Calculated properties

At the rev-vdW-DF2 level, atomic N on Cl-precovered Ir(111) (7.8 Cl/nm²) (1.03 nm² cell) (remark: this method missed its lab check on clean surfaces; the layer rearranges into a higher form than its reference, and a lower one may exist; the search may have missed a lower arrangement of the layer) shows an E_f (vs. NH3(g), H2(g)) of 1.51 eV and an E_ads − E_ads(clean surface), positive if weaker of 1.01 eV.
At the RPBE//rev-vdW-DF2 level, the Rh(cyclo[CCH2CH2CHCHCH2CH2CH]) on Rh(211) system with 15.0 coadsorbed O atoms per nm² present beforehand (1.07 nm² cell) (remark: the same calculation in rev-vdW-DF2 missed its lab check on clean surfaces; the surface itself rearranges; the search may have missed a lower arrangement of the layer) shows a formation energy w.r.t. Rh(s) + CH4(g) + H2(g) of 9.73 eV.
At the HISS level, an interstitial H atom close to the interface between SiO2 and 4H-SiC(1-100) (1.8 Å into the amorphous SiO2 from interface 2, bonded to 1 O at charge +1, bonded to 1 C at charge -1, Fermi level at the VBM of 4H-SiC, against H2 molecules) (remark: one site in one model; the H stays a proton, with its electrons on the stack's own atoms; not checked against measurements) shows a ΔE_f, charge state 0 of -0.16 eV.